We ran SCAN+rVV10 on triclinic MgGaAlSe2STe [P1] and found that its electron effective mass m* is 0.26 mₑ.
When copper incorporated on the ruthenium sublattice (CuRu) in tetragonal W2RuNi [P4/mmm] (1/8 substitution) is calculated with vdW-DF-C09 (remark: doubtful: it includes the strain energy of another functional's geometry), the energy of substitution is 0.88 eV.
We ran PBEsol on a neutral platinum vacancy defect (VPt) (5-fold site) in tetragonal La2RuPt3As4 [P-4m2] (30-atom cell, chemical potentials of the pure elements) and found that its E_form is 1.40 eV.
When a neutral manganese antisite on the aluminum site (MnAl) (site 2 of 2) in tetragonal MnRu5Al4 [P4/mmm] (simulation box of 40 atoms) is calculated with r2SCAN, the electronic density of states near the Fermi level (within about 0.4 eV) is 0.611 states/eV per atom, the spin polarization near EF is 25.67 % and the maximum atom-resolved spin moment is 3.226 μ_B.
When cubic LiMgAs [F-43m] is calculated with r2SCAN, the longitudinal wave speed cL in a polycrystal is 5.909 km/s, the transverse elastic wave velocity in the polycrystal is 3.682 km/s and the elastic-constant Debye temperature TD is 447.8 K.
We ran r2SCAN on orthorhombic ordered Sn0.5Ge0.25Si0.25 [Ama2] and found that its electronic density of states near the Fermi level (within about 0.4 eV) is 0.099 states/eV per atom.
When the (110) surface of MgCdTe2 [Pmn21] (11.9 Å film) is calculated with optB88-vdW, the surface energy per unit area is 0.37 J/m².
When tetragonal Ti3Mo2Al(110) [P4/mmm] (9.1 Å slab) is calculated with optB88-vdW, the E_vac − EF is 4.27 eV.